Computed values

La12Ru2Cu2Ag3 in Immm; r²SCAN; formation energy -0.19 eV/atom
NaMnS2 in I-42d; a study of an altermagnet's splitting in HSE06 (with r2SCAN's k-mesh correction) (remark: from a coarse k-mesh); mean altermagnetic splitting in HSE06 0.040 eV
KCr5Te6Se2 in C2/m; r²SCAN; density 5.55 g/cm³; energy above competing phases -10 meV/atom; cohesive energy 3.32 eV/atom
LuRh2In2 in I4/mmm; r²SCAN; formation energy -0.37 eV/atom